Simulation summary

AlZn2Cu5, (100) thin film, ~7 Å thick ({110} of the parent tetragonal lattice), outermost Al replaced by In | DFT-PBEsol (remark: doubtful) | density of states within about 0.2 eV of the Fermi level: 0.340 states/eV per atom
monoclinic Hf4S5Se2Te (Cm), substitutional bromine on the sulfur site (site 2 of 5), on 1 of 20 sublattice sites | rVV10 | density of states within about 0.4 eV of the Fermi level: 0.252 states/eV per atom
tetragonal SnHgK2Se4 (I-42m), neutral mercury-site vacancy, 32-atom supercell | SCAN+rVV10 | net spin moment of the cell: 2 μB | largest spin moment on one atom: 0.301 μB
tetragonal Ca4K4AsP3 (I4mm) | DFT-PBEsol | volume: 30.8 Å³ per atom
rhombohedral ZnGaInO4 (R3m) | hybrid DFT (HSE06) | theoretical widest gap near the Fermi level: 2.970 eV | theoretical gap between filled and empty levels: 2.970 eV; vs measured: ZnGaInO4 (R-3m): band gap = 3.5 eV (single crystal)
tetragonal Ni4ScMg3 (P4/mmm), neutral magnesium-site vacancy (next to 5 Mg, 8 Ni and 1 Sc), 32-site supercell, all Δμ = 0 relative to the elemental phases | DFT (r2SCAN) | formation energy: 2.26 eV
monoclinic Zn4HgSe2Te3 (Cm), neutral hydrogen interstitial, 30-atom supercell | DFT-PBEsol | theoretical gap between filled and empty levels: 0.000 eV
monoclinic Sn2Ni3CuSb (Cm) | DFT (r2SCAN) | formation energy: -0.09 eV per atom
tetragonal CuPt6Sb (P4/mmm), substitutional rhodium on the platinum site (next to 4 Cu and 8 Pt), on 1 of 24 sublattice sites | hybrid DFT (HSE06) | density of states within about 0.4 eV of the Fermi level: 0.485 states/eV per atom
IrO2 (P42/mnm) | hybrid DFT (HSE06) | density of states within about 0.4 eV of the Fermi level: 0.374 states/eV per atom
monoclinic CuI2O6 (P2_1/m) | DD-RSH-CAM | theoretical gap between filled and empty levels: 5.340 eV | largest spin moment on one atom: 0.889 μB
r-Al2Ti (001), 18.1 Å slab | PET-MAD-S 1.6 (machine-learned potential) | surface energy: 1.68 J/m²